Ni (space group Fm-3m), in shear on (110) along [001], other stresses relaxed by DFT (PBEsol) (remark: past the first instability in PBEsol) → shear component of the Cauchy stress at an imposed shear strain of 17.5% 23.1 GPa, shear component of the Cauchy stress at an imposed shear strain of 21% 26.4 GPa, shear component of the Cauchy stress at an imposed shear strain of 24.5% 29.0 GPa, shear component of the Cauchy stress at an imposed shear strain of 28% 30.8 GPa, shear component of the Cauchy stress at an imposed shear strain of 30% 31.0 GPa, shear component of the Cauchy stress at an imposed shear strain of 31.5% 30.9 GPa